Formula, Case, Theory, Remark, Result
a-In–Ga–Zn–O with cation ratio In:Ga:Zn = 5:1:3, "In atom (neighbours O at 2.09, 2.11, 2.12, 2.13 and 2.32 Å; nearest metal Zn at 2.97 Å; 2.2 Å from the defect) at an O vacancy (charge +1; the missing O was bonded to 2 In, 1 Ga and 1 Zn; nearest metals Ga at 2.1 Å, In at 2.2 Å, In at 2.5 Å, Zn at 2.5 Å and In at 3.5 Å)", HSE06 on r²SCAN geometries, a learned potential made the glass; the structure isn't a minimum in HSE06; it may ionize in a larger cell; this form is never the stable one in HSE06, s-channel spin population in the atom's projector augmented-wave sphere 0.016 electrons; p-electron spin moment of the atom within its PAW sphere 0.015 electrons; nd↑ − nd↓ in the atom's PAW sphere 0.008 electrons
peroxo defect of charge +2 arising from hole self-trapping in noncrystalline In-Ga oxide (In:Ga molar ratio 1:5), "on atoms within a few Å of an O site at the top of the valence band, originally bonded to Ga at 1.82 Å, Ga at 2.07 Å, In at 2.08 Å", r²SCAN, "a learned potential made the glass; not checked against measurements, and a related check on crystals missed; one site in one model; the holes would rather be in the valence band", (+2/0) transition level below the conduction band 2.12 eV; (+2/0) transition level above the valence band -0.03 eV
a-InGaZnO4 obtained at a quenching rate of 3 K ps⁻¹, "In atom (bonded to 5 O; 3.54 Å from the defect) at interstitial H (charge +1; as a hydroxyl; nearest metals Ga at 2.3 Å, Zn at 2.4 Å, Zn at 2.5 Å, Ga at 2.6 Å and Zn at 3.2 Å)", LAK on r²SCAN geometries, "such values missed their lab check, which had only other elements; a learned potential made the glass", C_Q (e²qQ/h) of ¹¹⁵In 256 MHz
Mo–F bond scission in MoF* to give Mo* and F* on Si-terminated hexagonal MoSi2(10-11), -, optB88-vdW//rev-vdW-DF2, this method puts whole depositions too far uphill, ΔEr (each adsorbed species calculated separately) 0.56 eV
AlCl⁺ + Br + 2e⁻ channel in electron ionization of gaseous AlClBr, -, B2GP-PLYP-D3(BJ)//ωB97X-D3(BJ), not checked against measurements, 0 K thermochemical limit for the reaction 11.48 eV
Nb on Mo's site beside a vacancy of Se in free-standing monolayer 2H-MoSe2, -, r²SCAN+rVV10, such values missed their lab check, (0/-1) acceptor level above the valence band 0.49 eV; (0/-1) acceptor level below the conduction band 1.08 eV; vacuum-referenced (0/-1) charge transition level -5.09 eV; (-1/-2) double acceptor level above the valence band 2.20 eV; (-1/-2) double acceptor level below the conduction band -0.63 eV; vacuum-referenced (-1/-2) charge transition level -3.38 eV
baddeleyite-type HfO2, "defect pair of an Al dopant on a Hf site and an Al dopant on a Hf site, charge 0", r²SCAN, -, ⟨q_Bader⟩ over 2 O atoms at 4.0 Å from the defect centre -1.40 e; ⟨q_Bader⟩ over 2 Hf atoms at 5.0 Å from the defect centre 2.64 e
decomposition of *SiClN(CH3)2 to *N(CH3)2 and *SiCl over ScSi(010) terminated by both Sc and Si (lattice constants c < a < b), -, rev-vdW-DF2, a reactant or product has no intact minimum; further bonds break past the saddle, "N–Si distance in the transition state, breaking bond 2.87 Å; magnitude of the imaginary vibrational wavenumber at the saddle point, slab kept rigid 103 1/cm; transition-state net Bader charge of the adsorbate -1.35 e"
gas-phase reaction AlH2Cp → AlHCp + H, -, a collision-limit estimate on CCSD(T)//PBE0-D3(BJ) with Lindemann falloff, not checked against measurements, decadic logarithm of the maximum rate coefficient in s⁻¹ at 300 °C in 100 Pa of N2 -13.7
gas-phase dissociation As(SiMe3)Cl2 → As(SiMe3)Cl + Cl, -, r²SCAN-D4//ωB97X-D3(BJ), not checked against measurements, bond dissociation energy at 0 K 3.24 eV
H in place of one Si atom in the top plane of the Si-terminated NiSi2(111) surface, "H sits at the side of the vacancy, whose formation is included", r²SCAN+rVV10 on rescaled rev-vdW-DF2 geometries, "the same calculation in rev-vdW-DF2 missed its lab check on pure metals; metastable, as the impurity lies lower away from the site", "substitution energy (H taken from gaseous ½ H2, Si returned to solid Si) 0.95 eV; solute segregation energy (zero at the corresponding site 4.6 Å deep, negative where this site is more stable) -0.12 eV"
"aqueous cleavage of the Sn-O bond of Sn(OH)3-OZn(OH)(H2O)2 (a cluster model of an oxide of In, Ga, Zn or Sn, such as IGZO or ITO) by acid hydrolysis with H3O⁺", "3 further explicit waters, etchant at 1 mol/L, hydrolysis", LC-ωPBE-D3(BJ)/SMD//B3LYP-D4, "this method missed its lab check; the change with temperature is unreliable; the metal has fewer neighbors than in many solids, so may react far more easily than its film; the metal may hold too few waters; ωB97M-V's barriers on metals are below measured ones; forms with a further bridge, which can be much lower, were left out", log10 of the Eyring rate constant per bond (s⁻¹) at 80 °C and 1 M etchant 1.9; log10 of the Eyring rate constant per bond (s⁻¹) at 160 °C and 1 M etchant 3.9